DFT results

crystal; symmetry; theory; result
NbZr2TiN4; Pmm2; PBEsol; "density of states within about 0.2 eV of the Fermi level 0.399 states/eV per atom; shear modulus (Hill average) 149.9 GPa; Young's modulus (Hill average) 382.8 GPa; Poisson's ratio (Hill average) 0.277; longitudinal speed of sound in a polycrystal 8.165 km/s; transverse speed of sound in a polycrystal 4.537 km/s"
CdLaSn; P63/mmc; OFR2; density of states within about 0.2 eV of the Fermi level 0.652 states/eV per atom